{"compound": "blue gold (In2Au)", "system": "Sr_{In} center, 1/16 substitution", "method": "DFT (PBEsol)", "substitution energy [eV]": -0.48}
{"compound": "TeSe2", "system": "Ta_{Te} center in a sheet, 1/16 substitution", "method": "r2SCAN meta-GGA", "remark": "doubtful", "substitution energy [eV]": -2.69}